First-principles data

At the r²SCAN+rVV10 level, a surface Al atom (bonded to 6 Ru and 3 Al, and to Ni of the adsorbate; 0.1 Å below the adsorbate-free surface's top heavy atom; one of 2 alike) beside intact adsorbed NiCp2 on pristine RuAl(110) (1.00 nm⁻² coverage) (remark: partly dissociated, with a bond stretched by over 18%) shows a shortest Al–Ru bond of 2.49 angstrom, a maximum bond distance r_max(Al–Ru) of 2.63 angstrom, a shortest Al-Al bond distance of 2.88 angstrom, a longest Al–Al bond length of 2.92 angstrom and an Al(surface)-Ni(adsorbate) bond distance of 2.42 angstrom.